[LDA] MgZnSiAl₂ in I4mm (remark: doubtful): refractive index at 193 nm = 0.297
[r²SCAN] PdIn2F5 in P4/mmm: refractive index at 193 nm = 1.046, extinction coefficient at 193 nm = 1.284